intermetallic CoNiSn4 in R-3m by DFT-r2SCAN -> E_form -0.06 eV/atom
LiSnS2 in R-3m, (10-10) surface, 4.3 Å film by DFT-HSE06 (remark: doubtful: a label or description may not fit the structure that was computed) -> theoretical lowest direct bandgap 1.714 eV